Computed values

| Compound | Space group | Functional | Heat of formation [eV per atom] |
|---|---|---|---|
| uranium titanium carbide U2TiC2 | P2/c | r2SCAN | -0.5 |
| Mo2O3 | Fddd | r²SCAN+U | -1.8 |